Crystal & Case & Functional & Remark & Net Bader charge per area of the lower WC [e/nm²] & Net Bader charge per area of the upper Mo [e/nm²] \\
\hline
W-terminated WC-type WC(0001) / bcc Mo(110) junction & bottom → top, 14:15 surface cells, ε$_{max}$ = 1.1%, close-packed rows ∥ & r2SCAN & an idealized interface & -0.1 & 0.1 \\